Calculated properties

1. wurtzite gallium antimonide, (112̄0) surface, 10.8 Å film: r2SCAN+D4 surface formation energy 0.6 J/m^2
2. ordered PbS₀.₂Se₀.₈ [Immm], (100) surface, 8.7 Å film: DFT-PBE ionization potential (IP) 4.8 eV